Simulation summary

Crystal & System & Functional & Remark & Stable charge with the Fermi level at the VBM of amorphous InGaZnO4 [e] & Stable charge with the Fermi level at the CBM of amorphous InGaZnO4 [e] \\
\hline
an O vacancy near the interface of amorphous SiO2 on amorphous InGaZnO4 (model 2) & 3.2 Å into the amorphous InGaZnO4 from interface 1, at a site bonded to 2 Ga + 1 Zn & HISS & one site in one model; shallow levels aren't counted; a nearby site is lower; a lower state of another sort isn't counted; a lower structure may be missing & 2 & 0.00 \\
O vacancy with 2 of its neighboring O swapped for 2 N, near the a-Al$_{2}$O$_{3}$/a-InGaZnO$_{4}$ interface & at a depth of 0.2 Å in amorphous InGaZnO$_{4}$ from interface 1 & HISS & one site in one model; shallow levels aren't counted; includes a wider rearrangement of the stack & 4 & 0.00 \\